DFT results

Q: What does PBEsol give for Si: the Si(001) surface with 1 B and 2 Ga added, structure 4e8c86?
A: The energy difference ΔE with respect to the starting configuration is -0.15 eV.